Simulation summary

Within r²SCAN, Ni2Te3 [R-3c, No. 167] is found to have a G-modulus of 30 GPa and a Young's modulus of elasticity of 80 GPa. Within r²SCAN, GaO4V [I-43d, No. 220] is found to have a B_0 of 46 GPa. Within r²SCAN+rVV10, ILiMg2Te2 [Cmc21, No. 36] is found to have a density ρ of 3.66 g/cm3, an E_hull (compound itself excluded from the hull) of 25 meV/atom and a cohesion energy of 3.07 eV/atom. Within r²SCAN, B24Co35NbY12 [Cmmm, No. 65] (remark: the magnetic order is undecided) is found to have a maximum atomic magnetic moment μ_max of 0.69 μB, a magnetization of 0.02 T and a spin polarization ratio at the Fermi energy (absolute value) of 0.00 %. The (021) surface of Ca3SnTe4 [Cmmm] was studied in r²SCAN, where its E_vac − E_VBM equals 4.77 eV. Within r²SCAN, a neutral O vacancy defect (VO) in Bi3Ge2O11Pt [Pnnn, No. 48] (O-rich) is found to have an E_form of 0.50 eV. O5ScW(110) surface [C2/c, No. 15] (on: anion) was studied in r²SCAN+U, where its ΔE_H* (anion site) equals -3.03 eV. BiCa23O32RbZr3 [Fmm2, No. 42] was studied in r²SCAN0, where its density ρ equals 3.78 g/cm3 and its E_hull (compound itself excluded from the hull) equals 32 meV/atom.